Simulation summary

a mean-field microkinetic model on r2SCAN+rVV10//rev-vdW-DF2 (worse than guessing on published processes) run on thermal ALD cycle Rh(acac)(CO)2 / purge / NH3 / purge for Rh on Rh(211), doses: 10 Pa for 2 s then 100 Pa for 10 s, with 5 s purges, acac: acetylacetonate (remark: this model missed its lab check; every site acts as a step edge in the model; the precursor already loosens a ligand as it lands; the model has no sink for the precursor's carbon, so any that stays limits growth; saturation is unsure, as dense layers rebuild the surface; the slab's lower magnetic state isn't used; self-limited growth, with solid C favoured) finished: net GPC (Rh, 300 °C) = 0.39 atoms/nm²